[HSE06] ScNbB3 (scandium niobium boride) in Cmcm: density of states within about 0.4 eV of the Fermi level = 0.235 states/eV per atom
[r2SCAN] RuAgSn4 in Fmmm, As substituting for Sn, 1 in 16: density of states within about 0.4 eV of the Fermi level = 0.329 states/eV per atom
[HISS] YAlSi (yttrium aluminum silicide) in I41md: density of states within about 0.4 eV of the Fermi level = 0.158 states/eV per atom
[r2SCAN] Cu5Si (copper silicide) in P-62m, neutral missing Cu atom (next to 10 Cu and 2 Si), 36 atoms per supercell: density of states within about 0.4 eV of the Fermi level = 0.320 states/eV per atom
[LDA] ordered Ge2.5Si4.5C in Pmm2, neutral Cu at an interstitial site, 32 atoms per supercell: density of states within about 0.4 eV of the Fermi level = 0.126 states/eV per atom
[r²SCAN-L] VW3B8 (vanadium tungsten boride) in P6/mmm: density of states within about 0.4 eV of the Fermi level = 0.493 states/eV per atom
[BLYP] Ti3Ta3Ge4 (titanium tantalum germanide) in C2: density of states within about 0.4 eV of the Fermi level = 0.418 states/eV per atom
[r²SCAN+rVV10] L12 Ni3Ge, Mo at the Ge position, Mo doping level: 25%: density of states within about 0.4 eV of the Fermi level = 0.667 states/eV per atom
[r2SCAN] V2NbTa2C5 (vanadium niobium tantalum carbide) in R3m, neutral Nb antisite on the Ta site (site 2 of 2), 40 atoms per supercell: density of states within about 0.4 eV of the Fermi level = 0.433 states/eV per atom
[r2SCAN] intermetallic Ti3Fe2Al in P4/mmm, neutral Fe antisite on the Ti site (13-fold site), 24 atoms per supercell: density of states within about 0.4 eV of the Fermi level = 0.650 states/eV per atom, spin polarisation near the Fermi level = 8.38 %, net spin moment of the cell = 7.365 μB, largest spin moment on one atom = 2.791 μB
[TM] Yb2CoNi3Si4 in C222 (remark: 4f moments left out): density of states within about 0.4 eV of the Fermi level = 0.584 states/eV per atom, spin polarisation near the Fermi level = 6.48 %, largest spin moment on one atom = 0.545 μB
[r²SCAN+SOC] Cu3SbTe4 in I-42m, Zn at the Cu position (site 2 of 2), 1 out of 12: density of states within about 0.4 eV of the Fermi level = 0.343 states/eV per atom
[optB88-vdW] intermetallic Ca2Ir2Al3 in C2/m, neutral missing Ca atom, 28 atoms per supercell: density of states within about 0.4 eV of the Fermi level = 0.482 states/eV per atom
[r2SCAN] Zr5Te6 (zirconium telluride) in P-3m1, I at the Te position (site 1 of 3), 1 out of 18: density of states within about 0.4 eV of the Fermi level = 0.576 states/eV per atom
[HISS] anti-CdI2-type Ti2O in P-3m1: density of states within about 0.4 eV of the Fermi level = 0.230 states/eV per atom
[HSE06] intermetallic CaPt4Ga6 in P-6m2, Pd at the Pt position (10-fold site), 1 out of 12: density of states within about 0.4 eV of the Fermi level = 0.308 states/eV per atom
[N12] Ta2MoMn in P4/mmm: density of states within about 0.4 eV of the Fermi level = 0.656 states/eV per atom
[PBEsol] intermetallic ZrNi4Cu in F-43m, neutral missing Ni atom, 24 atoms per supercell: density of states within about 0.4 eV of the Fermi level = 0.798 states/eV per atom
[PBEsol] Cr3Se4 (chromium selenide) in P-1: density of states within about 0.4 eV of the Fermi level = 0.499 states/eV per atom, largest spin moment on one atom = 2.682 μB [experiment: Cr3Se4 (C2/m): ordered moment 3 μB (for Cr, 4.2 K, Cr II site)]
[HSE06] Ca2Au3InAl4 in P-4m2, neutral In interstitial, 30-atom cell: density of states within about 0.4 eV of the Fermi level = 0.312 states/eV per atom
[r²SCAN+rVV10] intermetallic Ti2CoAl2 in I4mm, neutral missing Al atom (4-fold site), 25 atoms per supercell: density of states within about 0.4 eV of the Fermi level = 0.792 states/eV per atom
[HSE06] Zr4CN3 in P4/mmm: density of states within about 0.4 eV of the Fermi level = 0.247 states/eV per atom
[LDA] intermetallic Mg2Y3 in P4/mmm, neutral Y self-interstitial, 40 atoms per supercell: density of states within about 0.4 eV of the Fermi level = 1.207 states/eV per atom
[r2SCAN] intermetallic Mn3Pd4Zn in I4/mmm: density of states within about 0.4 eV of the Fermi level = 0.291 states/eV per atom, largest spin moment on one atom = 4.240 μB
[r2SCAN] PdPtCo2Ge2 (palladium platinum cobalt germanide) in P4mm: density of states within about 0.4 eV of the Fermi level = 0.601 states/eV per atom, spin polarisation near the Fermi level = -68.22 %, largest spin moment on one atom = 1.109 μB
[AM05] BaV3O8 in R-3, N substituting for O (3-fold site), 1 in 24: density of states within about 0.4 eV of the Fermi level = 0.288 states/eV per atom, spin polarisation near the Fermi level = 69.69 %, net spin moment of the cell = 1.994 μB, largest spin moment on one atom = 0.780 μB
[PBEsol] V-phase Sc2AlSi2: density of states within about 0.4 eV of the Fermi level = 0.380 states/eV per atom
[PBEsol] Ba3Ga5 in P63/mmc, neutral Ba vacancy (18-fold site), 32-atom cell: density of states within about 0.4 eV of the Fermi level = 0.446 states/eV per atom
[rMS-RPBEl] intermetallic Sc2WRh9 in P4/mmm, Mo at the W position, 1 out of 4: density of states within about 0.4 eV of the Fermi level = 0.814 states/eV per atom
[PBEsol] Y3RuAu2 in P4/mmm, neutral Au vacancy, 24-atom cell: density of states within about 0.4 eV of the Fermi level = 0.643 states/eV per atom
[AM05] intermetallic VAl12 in Im-3: density of states within about 0.4 eV of the Fermi level = 0.526 states/eV per atom
[OFR2] intermetallic NbVMo6 in P4/mmm, W at the Mo position (site 2 of 3), 1 out of 24: density of states within about 0.4 eV of the Fermi level = 0.544 states/eV per atom